PBEsol predicts that Mo diffusion along the Ir(111)/Si-terminated 3C-SiC(111) coincidence interface (coincidence-site match of 4:3 surface cells, θ = 30°, SiC strain 1.9%, 1.9%) (remark: the same calculation in r2SCAN missed its lab check; an idealized interface) has an excess energy of Mo on a substitutional site over the most favorable Mo configuration there of 0.00 eV and an energy of the Mo–vacancy pair on the Ir lattice sites above the Mo ground-state configuration there of 1.38 eV.
DLPNO-CCSD(T)/CBS//B3LYP-D4 plus ωB97M-V/SMD solvation predicts that the SiH2(SiH3)-H + H2O2 + HF reaction in water oxidizing the Si-H bond (silicon cluster model) (3 more explicit waters, c(etchant) = 1 mol/L, etchant preassembled, oxidation in multiple steps) (remark: this method missed its lab check) has an overall free-energy barrier ΔG‡ (25 °C, largest climb from the reactants or any earlier minimum) of 148.1 kJ/mol and a log10 of the reaction rate per bond in 1/s from the Eyring equation at 25 °C with the preassociated etchant complex at 1 M of -13.2.
r²SCAN+rVV10//rev-vdW-DF2 predicts that the reaction Mo(CH2CHCH2)Cp(CO)2* → MoCp(CO)2* + CH2CHCH2* on Mo(111) (remark: the same calculation in rev-vdW-DF2 missed its lab check; the barrier may be far too high, as the path may not begin at the reactant's lowest pose) has an energy barrier for the surface reaction from the adsorbed initial state of 1.44 eV.
TASK gives C at an interstitial site near the interface between (1-100)-oriented 4H-SiC and its SiO2 overlayer (located 1.2 Å inside the amorphous SiO2 layer from interface 2, coordinated by 1 C + 3 Si at charge +2 and by 4 Si at charge -2) (remark: one site in one model; includes a wider rearrangement of the stack; the defect moves or rebonds away from this site; not converged with the cell's size; the same calculation in HSE06 missed its lab check) an effective correlation energy U for defect charge q = 0 of 0.42 eV and an effective correlation energy U for defect charge q = -1 of 1.51 eV.
r2SCAN gives an O atom (bonded to 3 In; 3.43 Å from the defect) at an O vacancy holding two H (charge 0; as two H on metals; the missing O was bonded to 3 In and 1 Ga; nearest metals In at 2.1 Å, Ga at 2.2 Å, In at 2.3 Å, In at 2.4 Å and In at 3.3 Å) in a-InGaO (In:Ga = 3:1) (remark: not checked against measurements; a learned potential made the glass; with the core hole its sign may differ) an initial-state contribution to the O 1s binding energy shift from the average over O atoms in the defect-free film of -0.57 eV and an initial-state oxygen 1s core-electron binding energy minus that of the same atom without the defect of 0.06 eV.
PBEsol on rescaled r²SCAN geometries predicts that a free-standing [2-1-10] NW (diameter 0.6 nm) of hexagonal Al3Ir in P63/mmc, no. 194 (8 atoms per unit cell, composition Al6Ir2, T = 300 K, transport along the wire axis) (remark: not checked against measurements) has a ballistic conductance of 3.00 G₀, a Sharvin conductance per unit area of 0.813 ×10¹⁵ S/m², an area-normalized ballistic conductance relative to bulk of 3.03 and a σ/σ_bulk (same constant τ) of 3.82.
r²SCAN+rVV10 with PBEsol's Born charges and ε∞ predicts that defective BaTiO3 in the perovskite structure with 1 O vacancy and 2 Ti-site In per 8 f.u. (lowest-energy config. found, stress = 0, SG P1, pseudocubic a ≤ b ≤ c, single domain, 0 K, const. strain) (remark: this method missed its lab check) has a mean static relative permittivity of 28.5, a static dielectric tensor component εaa of 28.1, a total (electronic + ionic) dielectric constant along b of 28.1 and a static permittivity εc of 29.2.
G0W0@ωB97X-D3(BJ)//ωB97X-D3(BJ) predicts that gaseous ZnMe(OiPr) (name: isopropoxo(methyl)zinc) has a BE of occupied level 1 (levels counted from the highest, degeneracies grouped) of 9.5 eV.
HSE06 ΔSCF on r²SCAN+rVV10 geometries predicts that a surface Zr atom (bonded to 6 O, and to Cl of the adsorbate; 1.3 Å below the adsorbate-free surface's top heavy atom; one of 2 alike) beside intact adsorbed MoOCl4 on bare (-111) surface of monoclinic ZrO2 (adsorbed at a surface density of 0.75 × 10¹⁴ per cm²) (remark: its lab check passed, but had no case like this; partly dissociated, with a bond stretched by over 18%; less sure for a transition metal in a compound) has a Zr 3d5/2 binding energy shift relative to the substrate peak of 0.03 eV.
rev-vdW-DF2//r²SCAN+rVV10 gives the removal of one surface atom as GaF3(g) on GaN(10-10) whose top Ga and N atoms carry one NH2 and one H respectively, after F has displaced 4.1 NH2 per nm² (A = 0.99 nm² per surface cell) (remark: not checked against measurements; an upper bound) a removal energy at the easiest site found, with any ligands taken from the surface of 6.83 eV.
r2SCAN predicts that Mg_Al at the (211) twin boundary in θ-CuAl2 (solute on the most highly compressed Al site, 0.74 nm² of boundary per solute atom) (remark: not checked against measurements) has an E_seg relative to a substitutional site in bulk CuAl2 (negative if bound) of 0.18 eV.
PBEsol gives the band of the bend of OH bonded to Ga and In (the lower in wavenumber of 2 such; one mode per cell) at the reacting site after the step O-SiH2(NHtBu)* + H2O → O-SiH2(OH)* + tBuNH2 (earlier: SiH2(NHtBu)2 binds at O-H and loses NHtBu as tBuNH2) on amorphous InGaZnO4 surface carrying 6.9 × 10¹⁴ OH/cm² (A_cell = 1.2 nm²) (remark: not checked against measurements; one small patch, and a learned potential made the glass; the product may have lower forms) an IIR per cell (E ⊥ surface) of 5.2 km/mol.